Computed values

Q: What does r²SCAN give for BaIrOS (P21/m)?
A: The density of states N(E) averaged over approximately E_F ± 0.4 eV is 0.357 states/eV per atom.